First-principles data

compound, symmetry, system, method, remark, ²⁹Si isotropic hf coupling (A_xx + A_yy + A_zz)/3 [MHz], b(²⁹Si) (A∥ = a + 2b) [MHz]
diamond cubic silicon, #227, "substitutional Sn impurity paired with a single vacancy, charge +1, spin 1/2, about C2h symmetry, nucleus: Si with 3 Si at 2.35 to 2.39 Å and 1 Sn at 2.87 Å, with the most spin, mean of 2 alike", HSE, sensitive to the k-mesh; the isotropic part lacks core polarization, -151, -23.6
4H-SiC, P63mc, "vacancy of C, 4H polytype, charge -1, spin 1/2, on the quasi-cubic site of C, about Cs symmetry, nucleus: Si with 3 C at 1.88 to 1.93 Å, with the most spin, mean of 2 alike", PBEsol on HSE06 geometries, the isotropic part lacks core polarization, -251, -24.8
β-silicon nitride, #176, "Sb substituting for N, charge +1, spin 1/2, on the N site with 3 Si at a mean 1.74 Å, about Cs symmetry, nucleus: Si with 4 N at 1.70 to 1.84 Å, 4.99 Å from the atom with the most spin", r2SCAN on HSE06 geometries, this charge is never the stable one; the isotropic part lacks core polarization, -13.5, -1.01